With MS0, we obtain for trigonal MgCdZn4Te6 (No. 156) a conduction-band effective mass of 0.11 mₑ.
With rSCAN, we obtain for trigonal ordered Ga0.5Al0.5N (No. 156) a conduction-band effective mass of 0.25 mₑ.
With optB88-vdW, we obtain for LiSn2I5 (C2) a conduction-band effective mass of 0.25 mₑ.
With PBEsol, we obtain for monoclinic Ga4B2N4AsP (No. 8) (remark: doubtful) a conduction-band effective mass of 0.21 mₑ.
With r2SCAN, we obtain for triclinic KSnS3 (No. 2) a conduction-band effective mass of 0.71 mₑ.
Calculations on BiAs3S6 (P21/m) with r2SCAN+D3(BJ) yield a conduction-band effective mass of 0.45 mₑ.
With PBEsol, we obtain for tetragonal Al2STe2 (No. 109) (remark: doubtful) a conduction-band effective mass of 0.43 mₑ.
Calculations on triclinic Na2TaNb5O16 (No. 1) with PBEsol (remark: doubtful: the cell isn't fully relaxed) yield a conduction-band effective mass of 1.41 mₑ.
With PBEsol, we obtain for Be6S5O (P31m) a conduction-band effective mass of 0.50 mₑ.
With PBEsol, we obtain for Mg2SnGeN4 (Pc) a conduction-band effective mass of 0.20 mₑ.
With mTASK, we obtain for trigonal CsPtO6I (No. 149) a conduction-band effective mass of 1.63 mₑ.
With N12, we obtain for tetragonal Cs3AuCl2 (No. 139) a conduction-band effective mass of 0.47 mₑ.
Calculations on rhombohedral Mg3ScGaO6 (No. 160) with PBEsol yield a conduction-band effective mass of 0.47 mₑ.
Calculations on monoclinic MgCdHgS3 (No. 8) with LDA yield a conduction-band effective mass of 0.13 mₑ.
Calculations on monoclinic Sc2InAlN4 (No. 10) with SG4 yield a conduction-band effective mass of 0.48 mₑ.
With GFN1-xTB (tight binding), we obtain for tetragonal LiAg3I4 (No. 121) a conduction-band effective mass of 0.37 mₑ.